DFT results

Calculations on MnPb2Si2Ta (space group C2/m) with DFT-PBEsol yield a formation energy of 0.3 eV per atom.